Calculated properties

F4NiSn [C2] by r2SCAN+U+rVV10 => Ni 3d PDOS per atom integrated over occupied states 8.1, occupied Ni 3d band centre relative to the VBM -2.70 eV, Sn 5s PDOS per atom integrated over occupied states 1.7, occupied Sn 5s band centre relative to the VBM -3.63 eV, Sn 5p PDOS per atom integrated over occupied states 0.9, occupied Sn 5p band centre relative to the VBM -3.91 eV
C26H16N4O4 [P-1] by r2SCAN+rVV10 => N 2p PDOS per atom integrated over occupied states 3.4, occupied N 2p band centre relative to the VBM -4.12 eV
CuLa2Ni4P3 [P-4m2] by DFT-r2SCAN => La 5d PDOS per atom integrated over occupied states 2.4, La 4f PDOS per atom integrated over occupied states 0.2, centroid of the occupied La 4f PDOS (EF = 0) -2.20 eV, Ni 3d PDOS per atom integrated over occupied states 8.9, centroid of the occupied Ni 3d PDOS (EF = 0) -2.04 eV, Cu 3d PDOS per atom integrated over occupied states 9.7
PdSb3Zr5 [P63/mcm] by DFT-r2SCAN => Zr 4d PDOS per atom integrated over occupied states 3.2, centroid of the occupied Zr 4d PDOS (EF = 0) -2.07 eV, Pd 4d PDOS per atom integrated over occupied states 9.2, centroid of the occupied Pd 4d PDOS (EF = 0) -3.65 eV, Sb 5s PDOS per atom integrated over occupied states 1.5, centroid of the occupied Sb 5s PDOS (EF = 0) -10.28 eV